Simulation summary

Ni5Al, (010)-cut slab, parent-cubic {110} orientation, with a thickness of about 11 Å / r2SCAN / magnetic moment 0.38 μB per atom
hexagonal close-packed Ni (11-20) surface, 3.7 Å thick layer / LDA / magnetic moment 0.69 μB per atom
WFe2Pt3 (space group P4/mmm) / PBEsol / magnetic moment 1.09 μB per atom
ZrCoPt2 (100) surface (space group I4/mmm), 3.9 Å thick layer / r2SCAN / magnetic moment 0.38 μB per atom
CoPt2Ni3 (10-10) surface (space group P-3m1), 9.1 Å thick layer / r2SCAN+rVV10 / magnetic moment 0.87 μB per atom
Fe4Pt3Pd2 (space group C2/m) / vdW-DF-C09 / magnetic moment 1.53 μB per atom
PdNi3 (space group P4/mmm), (110) surface, 5.5 Å film / r2SCAN / magnetic moment 0.68 μB per atom
CoPdNi (space group C2/m) / r2SCAN+rVV10 / magnetic moment 1.02 μB per atom
HfFeNi4 (space group R3m) / r2SCAN / magnetic moment 0.71 μB per atom
MnFe3Co2 (space group Cmmm) / LDA / magnetic moment 2.08 μB per atom
dittmarite-type KH2MnPO5 (100) surface, 11.3 Å thick layer / r2SCAN (remark: not the ground state) / magnetic moment 0.50 μB per atom
Fe2Ge, (110)-cut slab, ≈11-Å-thick layer / r2SCAN / magnetic moment 1.71 μB per atom